First-principles data

Formula & System & Theory & Remark & Result \\
\hline
InGaZnO$_4$ in the amorphous phase & Zn atom (neighbours O at 1.97, 1.99 and 2.00 Å; H at 1.63 Å; nearest metal Zn at 2.71 Å; 1.63 Å from the defect) at an O vacancy holding two H (charge +1; as two H on metals; the missing O was bonded to 1 Ga and 3 Zn; nearest metals Zn at 1.8 Å, Zn at 1.9 Å, Zn at 2.6 Å, Ga at 3.1 Å and In at 3.4 Å) & LAK on r2SCAN geometries & a learned potential made the glass; the structure isn't a minimum in HSE06; the isotropic part lacks core polarization; this form is never the stable one in HSE06 & isotropic ⁶⁷Zn hyperfine coupling 32.6 MHz; principal ⁶⁷Zn hyperfine value (smallest in size) 29.3 MHz; principal ⁶⁷Zn hyperfine value (middle in size) 30.3 MHz; principal ⁶⁷Zn hyperfine value (largest in size) 38.3 MHz \\
amorphous Ga-Zn oxide (Ga:Zn = 1:5) & Zn atom (neighbours O at 1.87, 1.94 and 2.02 Å; nearest metal Zn at 2.65 Å; 2.05 Å from the defect) at an O vacancy (charge +1; the missing O was bonded to 1 Ga and 3 Zn; nearest metals Zn at 1.4 Å, Zn at 2.1 Å, Zn at 2.2 Å, Ga at 2.3 Å and Zn at 3.4 Å) & LAK on r2SCAN geometries & not checked against measurements; a learned potential made the glass; the isotropic part lacks core polarization; this form is never the stable one in HSE06 & isotropic ⁶⁷Zn hyperfine coupling 171 MHz; principal ⁶⁷Zn hyperfine value (smallest in size) 158 MHz; principal ⁶⁷Zn hyperfine value (middle in size) 161 MHz; principal ⁶⁷Zn hyperfine value (largest in size) 193 MHz \\
amorphous In-Ga-Zn oxide (In:Ga:Zn = 1:1:2) & Zn atom (neighbours O at 1.91, 1.93, 2.02 and 2.32 Å; nearest metal Zn at 3.11 Å; 4.58 Å from the defect) at an O vacancy (charge +1; the missing O was bonded to 2 Ga and 1 Zn; nearest metals Ga at 1.6 Å, Ga at 2.0 Å, Zn at 2.3 Å, Zn at 3.5 Å and Ga at 3.6 Å) & HSE06 on r2SCAN geometries & not checked against measurements; a learned potential made the glass; the isotropic part lacks core polarization; this form is never the stable one in HSE06 & isotropic ⁶⁷Zn hyperfine coupling 7.9 MHz; principal ⁶⁷Zn hyperfine value (smallest in size) 7.2 MHz; principal ⁶⁷Zn hyperfine value (middle in size) 7.5 MHz; principal ⁶⁷Zn hyperfine value (largest in size) 9.1 MHz \\
amorphous In-Ga-Zn-O (In:Ga:Zn = 1:3:6) & Zn atom (neighbours O at 1.95, 1.96, 2.14 and 2.18 Å; nearest metal Zn at 2.91 Å; 1.96 Å from the defect) at an O vacancy (charge +1; the missing O was bonded to 4 Zn; nearest metals Zn at 1.9 Å, Zn at 2.0 Å, Zn at 2.3 Å, Zn at 2.5 Å and Zn at 2.6 Å) & r2SCAN & not checked against measurements; a learned potential made the glass; it may ionize in a larger cell; the isotropic part lacks core polarization; this form is never the stable one in HSE06 & isotropic ⁶⁷Zn hyperfine coupling 128 MHz; principal ⁶⁷Zn hyperfine value (smallest in size) 122 MHz; principal ⁶⁷Zn hyperfine value (middle in size) 124 MHz; principal ⁶⁷Zn hyperfine value (largest in size) 138 MHz \\
amorphous oxide of Ga and Zn in the atomic ratio 1:2 & Zn atom (neighbours O at 1.94, 2.01, 2.03 and 2.08 Å; H at 1.73 Å; nearest metal Ga at 2.72 Å; 1.73 Å from the defect) at interstitial H (charge 0; as H on metal; nearest metals Zn at 1.7 Å, Zn at 1.9 Å, Zn at 2.9 Å, Zn at 3.0 Å and Ga at 3.1 Å) & r2SCAN & a learned potential made the glass; the isotropic part lacks core polarization; this form is never the stable one in HSE06 & isotropic ⁶⁷Zn hyperfine coupling -49.8 MHz; principal ⁶⁷Zn hyperfine value (smallest in size) -37.9 MHz; principal ⁶⁷Zn hyperfine value (middle in size) -41.2 MHz; principal ⁶⁷Zn hyperfine value (largest in size) -70.4 MHz \\
amorphous oxide of Ga and Zn in the atomic ratio 1:1 & Zn atom (neighbours O at 1.87, 1.90 and 1.91 Å; nearest metal Ga at 3.03 Å; 2.11 Å from the defect) at an O vacancy (charge +1; the missing O was bonded to 1 Ga and 3 Zn; nearest metals Ga at 1.8 Å, Zn at 2.1 Å, Zn at 2.7 Å, Ga at 2.8 Å and Zn at 3.1 Å) & r2SCAN & not checked against measurements; a learned potential made the glass; the isotropic part lacks core polarization; this form is never the stable one in HSE06 & isotropic ⁶⁷Zn hyperfine coupling -1.8 MHz; principal ⁶⁷Zn hyperfine value (smallest in size) 3.1 MHz; principal ⁶⁷Zn hyperfine value (middle in size) -3.7 MHz; principal ⁶⁷Zn hyperfine value (largest in size) -4.9 MHz \\
amorphous In-Ga-Zn-O (In:Ga:Zn = 1:1:4) & Zn atom (neighbours O at 1.98, 2.02, 2.08 and 2.24 Å; nearest metal Zn at 2.96 Å; 1.9 Å from the defect) at an O vacancy (charge +1; the missing O was bonded to 3 Zn; nearest metals Zn at 1.9 Å, Zn at 1.9 Å, Zn at 2.5 Å, Zn at 3.0 Å and Zn at 3.0 Å) & LAK on r2SCAN geometries & not checked against measurements; a learned potential made the glass; it may ionize in a larger cell; the isotropic part lacks core polarization; this form is never the stable one in HSE06 & isotropic ⁶⁷Zn hyperfine coupling 158 MHz; principal ⁶⁷Zn hyperfine value (smallest in size) 151 MHz; principal ⁶⁷Zn hyperfine value (middle in size) 153 MHz; principal ⁶⁷Zn hyperfine value (largest in size) 171 MHz \\
amorphous In-Ga-Zn oxide (In:Ga:Zn = 5:1:6) & metal with the most spin at an O vacancy (charge +1) & LAK on r2SCAN geometries & not checked against measurements; a learned potential made the glass; the isotropic part lacks core polarization; such forms are almost never the stable ones; most sites may ionize in a larger cell & isotropic ⁶⁷Zn hyperfine coupling (mean over 4 sites where that is Zn) 193 MHz; isotropic ⁶⁷Zn hyperfine coupling (lowest of 4 sites where that is Zn) 140 MHz; isotropic ⁶⁷Zn hyperfine coupling (highest of 4 sites where that is Zn) 259 MHz; scatter (1σ) of the isotropic ⁶⁷Zn hyperfine coupling (over 4 sites where that is Zn) 56 MHz; isotropic ⁶⁹Ga hyperfine coupling (mean over 5 sites where that is Ga) 1307 MHz; isotropic ⁶⁹Ga hyperfine coupling (lowest of 5 sites where that is Ga) 578 MHz \\
amorphous In-Ga-Zn-O (In:Ga:Zn = 1:3:2) & Zn atom (neighbours O at 1.93, 1.97, 2.02 and 2.31 Å; nearest metal Ga at 2.87 Å; 1.96 Å from the defect) at an O vacancy (charge +1; the missing O was bonded to 2 Ga and 1 Zn; nearest metals Ga at 1.7 Å, Ga at 1.8 Å, Zn at 2.0 Å, Ga at 2.7 Å and Zn at 3.4 Å) & r2SCAN & not checked against measurements; a learned potential made the glass; the isotropic part lacks core polarization; this form is never the stable one in HSE06 & isotropic ⁶⁷Zn hyperfine coupling 36.1 MHz; principal ⁶⁷Zn hyperfine value (smallest in size) 28.5 MHz; principal ⁶⁷Zn hyperfine value (middle in size) 28.7 MHz; principal ⁶⁷Zn hyperfine value (largest in size) 51.2 MHz \\
amorphous oxide of In and Zn in the atomic ratio 1:3 & Zn atom (neighbours O at 1.94, 1.94 and 1.98 Å; nearest metal Zn at 2.93 Å; 1.85 Å from the defect) with the most spin in its sphere at an O vacancy (charge +1; the missing O was bonded to 1 In and 3 Zn; nearest metals Zn at 1.9 Å, Zn at 2.0 Å, Zn at 2.4 Å, In at 2.6 Å and Zn at 3.1 Å) & LAK on r2SCAN geometries & not checked against measurements; a learned potential made the glass; it may ionize in a larger cell; the isotropic part lacks core polarization; this form is never the stable one in HSE06 & isotropic ⁶⁷Zn hyperfine coupling 158 MHz; principal ⁶⁷Zn hyperfine value (smallest in size) 150 MHz; principal ⁶⁷Zn hyperfine value (middle in size) 153 MHz; principal ⁶⁷Zn hyperfine value (largest in size) 172 MHz \\
amorphous In-Ga-Zn oxide (In:Ga:Zn = 1:2:1) & Zn atom (neighbours O at 1.91, 1.93 and 1.94 Å; nearest metal Ga at 2.79 Å; 1.96 Å from the defect) at an O vacancy (charge +1; the missing O was bonded to 1 In, 2 Ga and 1 Zn; nearest metals Ga at 1.9 Å, Zn at 2.0 Å, In at 2.3 Å, Ga at 2.5 Å and Ga at 3.1 Å) & HSE06 on r2SCAN geometries & not checked against measurements; a learned potential made the glass; the isotropic part lacks core polarization; this form is never the stable one in HSE06 & isotropic ⁶⁷Zn hyperfine coupling 79.9 MHz; principal ⁶⁷Zn hyperfine value (smallest in size) 71.2 MHz; principal ⁶⁷Zn hyperfine value (middle in size) 71.9 MHz; principal ⁶⁷Zn hyperfine value (largest in size) 96.8 MHz \\
amorphous oxide of In and Zn in the atomic ratio 1:5 & Zn atom (neighbours O at 1.93, 1.98, 2.01 and 2.11 Å; H at 1.67 Å; nearest metal In at 2.95 Å; 1.67 Å from the defect) at interstitial H (charge 0; as H on metal; nearest metals Zn at 1.7 Å, Zn at 1.7 Å, Zn at 2.4 Å, Zn at 2.5 Å and Zn at 2.9 Å) & LAK on r2SCAN geometries & a learned potential made the glass; the structure isn't a minimum in HSE06; the isotropic part lacks core polarization; this form is never the stable one in HSE06 & isotropic ⁶⁷Zn hyperfine coupling -44.8 MHz; principal ⁶⁷Zn hyperfine value (smallest in size) -24.2 MHz; principal ⁶⁷Zn hyperfine value (middle in size) -48.7 MHz; principal ⁶⁷Zn hyperfine value (largest in size) -61.4 MHz \\